Compound & Space group & Case & Method & Remark & Result \\
\hline
HfRhAs(0 0 1) surface & Pnma & 11.3 Å slab & hybrid DFT (HSE06) & doubtful: it includes the strain energy of another functional's geometry & surface energy per unit area 2.30 J/m2 \\
Cs₄PtO₄ & C2/m & - & hybrid DFT (HSE06) & doubtful & calculated lowest direct band-gap energy E_dir 1.121 eV \\
La4As2SbBi & P2/m & neutral La vacancy (next to 3 As, 1 Bi and 2 Sb), 32-atom cell & hybrid DFT (HSE06) & - & DOS within ~0.4 eV of EF 0.156 states/eV per atom \\
NbWTi2O8 & Pmmm & In substituting for Ti (site 1 of 2), 1 in 6 & DFT (LDA) & - & DOS within ~0.4 eV of EF 0.497 states/eV per atom \\